| compound | symmetry | case | theory | volume per atom [Å^3/atom] |
|---|---|---|---|---|
| ScH2(BH4) | Pban | - | PBE | 7.3 |
| inverse Heusler Mn2NiGa | F-43m | - | r2SCAN | 12.9 |
| LiNpO3 | Cmcm | - | r2SCAN | 11.8 |
| CuFe3O6 | P2_1 | - | r2SCAN | 9.9 |
| BiMnO(AsO4) | P-1 | - | r²SCAN+rVV10 | 13.5 |
| PbNiTeO6 | R3 | - | r²SCAN+U | 14.1 |
| U2O2Te | I4/mmm | - | r2SCAN | 20.5 |
| Cs3LiVS5 | C2/m | - | PBE | 34.9 |
| CsAu3O2 | P-3m1 | - | r2SCAN | 26.1 |
| NiRhVO5 | C2/c | - | r²SCAN+U | 12.0 |
| TiV5B2 | Pmmn | - | PBE | 11.7 |
| RbAuO3 | Pm-3m | nonmagnetic calculation | r2SCAN | 13.8 |